Relaxed structures from a DFT study of Se on Sb's site in Al4Sb3As (P-43m)

They can include metastable forms and reference structures, such as a clean host or a free molecule. Learned potentials proposed many of the starting structures, and made any amorphous part.

A periodic cell (Al24As6Sb17Se, charge +1), relaxed in r2SCAN+rVV10:
48
Lattice="-6.0351 -6.0351 6.0351 -6.0351 6.0351 6.0351 -6.0351 0 -12.0703" pbc="T T T"
Sb -9.025 0.026 -9.078
Al -7.458 1.485 -7.518
As -6.018 0.04 -6.073
As -12.084 -5.995 -6.008
Sb -9.074 -2.999 -6.037
As -12.057 -0.036 -6.011
Sb -9.028 3.034 -6.047
Al -10.644 -4.544 -4.56
Al -13.487 -1.492 -4.556
Al -7.471 -1.429 -4.624
Al -10.614 1.446 -4.602
Al -4.596 1.462 -4.575
Se -12.071 -3.022 -3.024
Sb -15.064 -0.03 -3.007
Sb -9.073 -0.029 -3.04
Sb -3.017 0.004 -3.022
Sb -12.071 3.017 -3.023
Sb -6.051 3.016 -2.994
Al -10.652 -1.49 -1.492
Al -4.589 -1.454 -1.461
Al -16.666 -1.429 -1.423
Al -13.523 1.445 -1.442
Al -7.503 1.424 -1.439
Al -10.62 4.577 -1.446
Sb -9.078 -3.036 -0.03
As -12.082 -0.035 -0.034
As -6.035 -0.007 -0.008
Sb -9.052 3.012 0.003
Al -7.494 -1.452 1.416
Al -10.614 1.419 1.424
Al -4.607 1.455 1.448
Al -13.522 -1.431 1.463
Al -7.481 4.582 1.454
Sb -6.02 -3.018 2.984
Sb -15.112 0.026 3.03
Sb -9.053 -0.024 3.012
Sb -12.065 3.015 2.978
Sb -6.043 3.014 3.048
Al -7.471 -4.575 4.568
Al -10.612 -1.452 4.61
Al -4.581 -1.43 4.562
Al -7.491 1.416 4.603
Al -13.497 1.454 4.58
As -12.07 -0.006 6.037
Sb -9.054 3.012 6.024
Sb -9.028 -3.038 6.056
Al -10.601 1.425 7.467
Al -7.481 4.577 7.469

A periodic cell (Al24As6Sb17Se, charge -1), relaxed in r2SCAN+rVV10 with forces of up to 0.15 eV/Å left:
48
Lattice="-6.0351 -6.0351 6.0351 -6.0351 6.0351 6.0351 -6.0351 0 -12.0703" pbc="T T T"
Sb -8.976 0.052 -9.101
Al -10.584 -1.359 -7.51
Al -7.419 1.565 -7.549
As -6.021 0.073 -6.077
As -12.074 -0.021 -5.998
Sb -9.051 2.987 -6.022
Sb -9.157 -2.869 -5.931
Al -7.493 -1.347 -4.605
Al -10.637 1.444 -4.563
Al -4.599 1.471 -4.573
Al -13.472 4.554 -4.585
Al -13.434 -1.51 -4.486
Sb -6.049 -2.993 -3.061
Sb -9.095 -0.004 -2.976
Sb -3.008 0.012 -3.029
Sb -12.143 2.947 -2.956
Sb -6.085 3.035 -3.028
Se -12.06 -2.936 -2.941
Al -16.634 -1.46 -1.462
Al -10.734 -1.457 -1.462
Al -4.582 -1.458 -1.477
Al -10.668 4.565 -1.459
Al -7.496 1.456 -1.435
Al -13.711 1.408 -1.28
Sb -9.091 -3.002 -0.024
As -12.088 0.002 0.031
As -6.034 -0.018 -0.023
Sb -9.071 3.026 0.003
Al -15.781 0.567 0.551
Al -7.492 -1.455 1.433
Al -10.613 1.431 1.447
Al -4.578 1.426 1.41
Al -13.651 -1.336 1.475
Al -7.478 4.557 1.459
Sb -5.988 -2.996 2.996
Sb -9.059 -0.025 3.031
Sb -6.02 2.965 3.005
Sb -15.194 0.085 3.122
Al -7.447 -4.583 4.561
Al -10.62 -1.489 4.603
Al -7.487 1.426 4.603
Al -13.511 1.469 4.591
As -12.076 -0.014 6.029
Sb -9.047 3.029 6.026
As -6.074 5.981 5.973
Sb -8.992 -3.032 6.059
Al -10.608 1.432 7.443
Sb -9.039 -0.016 9.009

A periodic cell (Al48As12Sb35Se, charge +1), relaxed in r2SCAN+rVV10:
96
Lattice="6.0351 12.0703 6.0351 6.0351 6.0351 -12.0703 -6.0351 12.0703 -6.0351" pbc="T T T"
Al 1.422 19.584 -16.624
Sb 2.994 18.13 -15.069
Al 4.587 13.505 -13.511
Al 1.445 16.645 -13.518
Al 4.569 25.572 -13.51
Sb 3.041 9.04 -12.052
As 0.003 12.067 -12.066
Sb -3.013 15.089 -12.073
Sb 3.023 15.088 -12.066
As 0.013 18.135 -12.099
Sb 2.992 21.108 -12.088
As 6.032 24.135 -12.071
As 6.021 6.066 -12.041
As 6.048 12.044 -12.043
Al 4.61 10.593 -10.593
Al 1.461 13.505 -10.622
Al -1.445 16.667 -10.639
Al 4.59 16.666 -10.623
Al 1.445 19.554 -10.607
Al 4.576 22.697 -10.632
Sb 3.048 6.06 -9.073
Sb -0.006 9.056 -9.051
Se 6.037 9.056 -9.054
Sb 9.027 12.049 -9.068
Sb -0.002 15.085 -9.051
Sb 6.035 15.097 -9.053
Sb 3.019 18.105 -9.05
Sb 6.035 21.128 -9.053
Sb 3.017 24.137 -9.053
Sb 6.037 27.149 -9.052
Sb 3.044 12.052 -9.034
Sb 0.001 21.125 -9.044
Al 4.613 7.517 -7.517
Al 1.434 10.625 -7.481
Al 7.46 10.591 -7.514
Al -1.473 13.518 -7.473
Al 4.592 13.534 -7.481
Al 1.446 16.66 -7.48
Al 7.482 16.665 -7.482
Al 4.585 19.56 -7.481
Al 1.449 22.696 -7.478
Al 7.495 22.7 -7.474
Al 4.588 25.584 -7.482
Sb 3.046 9.072 -6.056
As 6.026 12.041 -6.064
As 0.01 6.038 -6.045
As -0.008 12.076 -6.032
Sb -3.047 15.108 -6.011
Sb 3.016 15.091 -6.032
Sb 9.048 15.089 -6.039
As 0.003 18.112 -6.029
As 6.034 18.108 -6.036
Sb 3.015 21.126 -6.033
Al 1.461 7.485 -4.605
Al -1.468 10.634 -4.589
Al 4.593 10.626 -4.573
Al 1.449 13.52 -4.587
Al 7.491 13.501 -4.603
Al 10.628 16.643 -4.588
Al -1.436 16.661 -4.587
Al 4.589 16.661 -4.586
Al 1.449 19.563 -4.575
Al 7.471 19.556 -4.588
Al 4.583 22.694 -4.587
Sb -3.012 6.033 -3.021
Sb 3.025 6.042 -3.023
Sb 0 9.057 -3.022
Sb 3.023 12.081 -3.017
Sb 0.004 15.09 -3.019
Sb 6.055 15.093 -3.033
Sb 3.018 18.107 -3.017
Sb -0.016 21.121 -3.001
Sb 3.008 24.137 -3.015
Al 1.446 4.592 -1.465
Al 1.452 10.626 -1.451
Al 4.6 13.53 -1.451
Al 7.506 16.67 -1.453
Al 4.589 7.485 -1.443
Al -1.435 13.522 -1.445
Al 1.451 16.66 -1.448
Al 4.586 19.553 -1.449
Al 1.441 22.702 -1.429
Sb 3.02 9.057 -0.001
As 0.006 12.072 0
As 6.036 12.073 -0.001
Sb 3.022 15.091 -0.006
Sb 3.014 21.123 0
Al 1.447 7.498 1.448
Al 4.59 10.626 1.449
Al 1.453 13.527 1.446
Al 7.484 13.518 1.444
Al 4.592 16.661 1.438
Al 1.448 19.548 1.447
Sb 3.015 12.071 3.015
Sb 6.038 15.092 3.007
Al 4.589 13.522 4.571

A periodic cell (Al24As6Sb17Se, charge +1), relaxed in HSE06:
48
Lattice="-6.0351 -6.0351 6.0351 -6.0351 6.0351 6.0351 -6.0351 0 -12.0703" pbc="T T T"
Sb -9.025 0.027 -9.078
Al -7.462 1.488 -7.521
As -6.018 0.039 -6.073
As -12.084 -5.995 -6.008
Sb -9.074 -2.999 -6.037
As -12.057 -0.036 -6.011
Sb -9.029 3.035 -6.047
Al -10.64 -4.542 -4.557
Al -13.49 -1.495 -4.552
Al -7.475 -1.432 -4.62
Al -10.611 1.449 -4.599
Al -4.592 1.465 -4.572
Se -12.071 -3.022 -3.024
Sb -15.064 -0.029 -3.006
Sb -9.073 -0.028 -3.04
Sb -3.017 0.005 -3.022
Sb -12.071 3.017 -3.023
Sb -6.051 3.016 -2.994
Al -10.649 -1.493 -1.496
Al -4.585 -1.457 -1.465
Al -16.663 -1.432 -1.426
Al -13.527 1.448 -1.446
Al -7.506 1.427 -1.442
Al -10.617 4.574 -1.45
Sb -9.078 -3.035 -0.03
As -12.082 -0.035 -0.034
As -6.035 -0.007 -0.008
Sb -9.052 3.013 0.002
Al -7.497 -1.455 1.42
Al -10.611 1.421 1.428
Al -13.526 -1.434 1.466
Al -4.604 1.458 1.451
Al -7.485 4.578 1.457
Sb -6.02 -3.018 2.984
Sb -15.112 0.027 3.03
Sb -9.053 -0.023 3.012
Sb -12.065 3.015 2.978
Sb -6.042 3.014 3.048
Al -7.474 -4.573 4.565
Al -10.609 -1.455 4.607
Al -4.577 -1.433 4.558
Al -7.494 1.419 4.6
Al -13.501 1.457 4.577
As -12.07 -0.007 6.037
Sb -9.053 3.012 6.024
Sb -9.028 -3.037 6.055
Al -10.598 1.427 7.471
Al -7.485 4.574 7.473

A periodic cell (Al24As6Sb17Se, net moment 1 μB), relaxed in HSE06:
48
Lattice="-6.0351 -6.0351 6.0351 -6.0351 6.0351 6.0351 -6.0351 0 -12.0703" pbc="T T T"
Al -7.436 1.467 -7.542
As -6.024 0.023 -6.073
Sb -9.012 3.017 -6.07
As -12.063 -6.017 -6.036
Sb -9.079 -3.019 -6.026
As -12.051 -0.036 -6.031
Al -10.659 -4.58 -4.558
Al -13.457 -1.484 -4.556
Al -7.475 -1.442 -4.621
Al -10.597 1.437 -4.614
Al -4.582 1.452 -4.588
Se -12.061 -3.023 -3.031
Sb -15.055 -0.038 -3.021
Sb -9.068 -0.038 -3.041
Sb -3.01 -0.011 -3.031
Sb -12.062 3.009 -3.03
Sb -6.042 3.004 -3.009
Al -10.669 -1.481 -1.504
Al -4.581 -1.474 -1.469
Al -7.501 1.423 -1.45
Al -10.612 4.578 -1.46
Al -16.649 -1.446 -1.446
Al -13.528 1.438 -1.444
Sb -9.082 -3.034 -0.054
As -12.071 -0.03 -0.027
As -6.027 -0.016 -0.02
Sb -9.049 3.006 -0.006
Al -7.492 -1.472 1.409
Al -10.606 1.423 1.431
Al -4.597 1.449 1.436
Al -7.473 4.559 1.448
Al -13.522 -1.443 1.452
Sb -6.01 -3.026 2.982
Sb -15.099 0.021 3.02
Sb -9.048 -0.034 3.006
Sb -2.982 0.019 2.98
Sb -12.061 3.008 2.977
Sb -6.027 3 3.031
Al -7.469 -4.584 4.556
Al -10.599 -1.474 4.603
Al -4.558 -1.439 4.555
Al -7.485 1.417 4.583
Al -13.489 1.452 4.572
As -12.064 -0.015 6.033
Sb -9.038 3.006 6.015
Sb -9.005 -3.039 6.061
Al -10.588 1.425 7.461
Al -7.468 4.575 7.463

A periodic cell (Al24As6Sb17Se, charge -1), relaxed in HSE06:
48
Lattice="-6.0351 -6.0351 6.0351 -6.0351 6.0351 6.0351 -6.0351 0 -12.0703" pbc="T T T"
Sb -8.97 0.06 -9.094
Al -10.575 -1.368 -7.51
Al -7.424 1.576 -7.538
As -6.021 0.069 -6.082
As -12.069 -0.026 -6.001
Sb -9.058 3.002 -6.027
Sb -9.132 -2.875 -5.946
Al -7.488 -1.355 -4.607
Al -10.635 1.451 -4.566
Al -4.595 1.471 -4.579
Al -13.482 4.548 -4.592
Al -13.448 -1.502 -4.487
Sb -6.051 -2.997 -3.055
Sb -9.101 -0.017 -2.982
Sb -3.009 0.015 -3.034
Sb -12.134 2.957 -2.964
Sb -6.08 3.027 -3.035
Se -12.077 -2.923 -2.937
Al -10.735 -1.463 -1.455
Al -4.582 -1.454 -1.478
Al -10.656 4.559 -1.454
Al -7.504 1.456 -1.443
Al -13.702 1.411 -1.293
Sb -9.089 -3.001 -0.025
As -12.095 0.004 0.032
As -6.042 -0.014 -0.023
Sb -9.06 3.023 0.019
Al -15.786 0.584 0.565
Al -7.498 -1.453 1.437
Al -4.574 1.428 1.409
Al -13.648 -1.348 1.469
Al -10.616 1.437 1.452
Al -7.471 4.561 1.463
Sb -5.998 -2.996 3.002
Sb -9.061 -0.017 3.035
Sb -6.015 2.958 2.999
Sb -15.176 0.072 3.117
Al -7.454 -4.587 4.562
Al -10.62 -1.493 4.597
Al -7.486 1.428 4.603
Al -13.515 1.468 4.589
As -12.069 -0.009 6.03
Sb -9.059 3.017 6.02
As -6.077 5.977 5.976
Sb -8.992 -3.027 6.061
Al -10.607 1.433 7.458
Sb -9.043 -0.02 9.024
Al -10.606 -1.463 10.606

A periodic cell (Al24As6Sb17Se, charge +1), relaxed in DD-RSH-CAM:
48
Lattice="-6.0351 -6.0351 6.0351 -6.0351 6.0351 6.0351 -6.0351 0 -12.0703" pbc="T T T"
Sb -9.025 0.027 -9.078
Al -7.461 1.487 -7.52
As -6.019 0.039 -6.073
As -12.084 -5.995 -6.008
Sb -9.074 -2.999 -6.037
As -12.057 -0.036 -6.011
Sb -9.029 3.035 -6.047
Al -10.641 -4.543 -4.558
Al -13.489 -1.494 -4.553
Al -7.474 -1.431 -4.621
Al -10.612 1.448 -4.6
Al -4.593 1.464 -4.573
Se -12.071 -3.021 -3.024
Sb -15.064 -0.029 -3.007
Sb -9.073 -0.029 -3.04
Sb -3.017 0.005 -3.022
Sb -12.071 3.017 -3.023
Sb -6.051 3.016 -2.994
Al -10.649 -1.492 -1.495
Al -4.586 -1.456 -1.464
Al -16.664 -1.432 -1.425
Al -13.526 1.447 -1.445
Al -7.505 1.426 -1.442
Al -10.618 4.575 -1.449
Sb -9.078 -3.035 -0.03
As -12.082 -0.035 -0.034
As -6.035 -0.007 -0.008
Sb -9.052 3.013 0.002
Al -7.496 -1.454 1.419
Al -10.611 1.42 1.427
Al -13.525 -1.434 1.465
Al -4.605 1.457 1.45
Al -7.484 4.579 1.457
Sb -6.02 -3.018 2.984
Sb -15.112 0.027 3.03
Sb -9.053 -0.023 3.012
Sb -12.065 3.015 2.978
Sb -6.042 3.014 3.048
Al -7.473 -4.574 4.566
Al -10.609 -1.454 4.608
Al -4.578 -1.432 4.559
Al -7.494 1.418 4.601
Al -13.5 1.456 4.577
As -12.07 -0.007 6.037
Sb -9.053 3.012 6.024
Sb -9.028 -3.037 6.055
Al -10.598 1.427 7.47
Al -7.484 4.575 7.472

A periodic cell (Al24As6Sb17Se, net moment 1 μB), relaxed in DD-RSH-CAM:
48
Lattice="-6.0351 -6.0351 6.0351 -6.0351 6.0351 6.0351 -6.0351 0 -12.0703" pbc="T T T"
Al -7.435 1.466 -7.541
As -6.024 0.023 -6.073
Sb -9.012 3.017 -6.07
As -12.063 -6.017 -6.036
Sb -9.079 -3.019 -6.026
As -12.051 -0.036 -6.031
Al -10.659 -4.58 -4.559
Al -13.456 -1.484 -4.556
Al -7.474 -1.441 -4.622
Al -10.598 1.436 -4.615
Al -4.583 1.452 -4.589
Se -12.061 -3.023 -3.031
Sb -15.055 -0.038 -3.021
Sb -9.068 -0.038 -3.041
Sb -3.01 -0.011 -3.031
Sb -12.062 3.009 -3.03
Sb -6.042 3.004 -3.009
Al -10.67 -1.48 -1.503
Al -4.582 -1.473 -1.468
Al -10.613 4.579 -1.459
Al -16.65 -1.445 -1.445
Al -13.527 1.437 -1.443
Al -7.5 1.422 -1.449
Sb -9.082 -3.034 -0.054
As -12.071 -0.03 -0.027
As -6.027 -0.016 -0.02
Sb -9.049 3.006 -0.006
Al -7.491 -1.471 1.408
Al -10.607 1.422 1.43
Al -4.598 1.448 1.435
Al -7.472 4.56 1.447
Al -13.522 -1.442 1.451
Sb -6.01 -3.026 2.982
Sb -15.099 0.021 3.02
Sb -9.048 -0.034 3.006
Sb -2.982 0.019 2.98
Sb -12.061 3.008 2.977
Sb -6.027 3 3.031
Al -7.468 -4.585 4.557
Al -10.599 -1.473 4.604
Al -4.558 -1.438 4.556
Al -7.484 1.416 4.583
Al -13.489 1.451 4.573
As -12.064 -0.015 6.033
Sb -9.038 3.006 6.015
Sb -9.005 -3.039 6.061
Al -10.589 1.424 7.46
Al -7.467 4.576 7.462

A periodic cell (Al24As6Sb17Se, charge -1), relaxed in DD-RSH-CAM with forces of up to 0.10 eV/Å left:
48
Lattice="-6.0351 -6.0351 6.0351 -6.0351 6.0351 6.0351 -6.0351 0 -12.0703" pbc="T T T"
Sb -8.968 0.062 -9.093
Al -10.575 -1.366 -7.51
Al -7.419 1.582 -7.543
As -6.021 0.072 -6.086
As -12.069 -0.029 -5.998
Sb -9.056 3.005 -6.027
Sb -9.139 -2.876 -5.938
Al -7.486 -1.352 -4.608
Al -10.635 1.45 -4.567
Al -4.595 1.47 -4.58
Al -13.481 4.55 -4.591
Al -13.441 -1.507 -4.48
Sb -6.051 -2.997 -3.057
Sb -9.102 -0.02 -2.982
Sb -3.008 0.016 -3.034
Sb -12.133 2.957 -2.965
Sb -6.08 3.025 -3.035
Se -12.066 -2.932 -2.945
Al -10.742 -1.466 -1.459
Al -4.583 -1.454 -1.478
Al -10.658 4.561 -1.454
Al -7.505 1.455 -1.442
Al -13.701 1.418 -1.293
Sb -9.092 -3 -0.028
As -12.1 0.002 0.03
As -6.042 -0.015 -0.023
Sb -9.061 3.023 0.018
Al -15.787 0.582 0.563
Al -7.499 -1.454 1.435
Al -10.618 1.434 1.449
Al -4.574 1.427 1.407
Al -13.648 -1.346 1.475
Al -7.47 4.561 1.462
Sb -5.997 -2.996 3.002
Sb -9.062 -0.018 3.034
Sb -6.016 2.955 2.999
Sb -15.181 0.08 3.118
Al -7.453 -4.585 4.564
Al -10.621 -1.494 4.599
Al -7.485 1.426 4.605
Al -13.513 1.47 4.59
Al -4.574 4.571 4.57
As -12.069 -0.009 6.03
Sb -9.059 3.018 6.021
As -6.077 5.979 5.977
Sb -8.989 -3.025 6.064
Al -10.607 1.432 7.458
Sb -9.04 -0.02 9.027
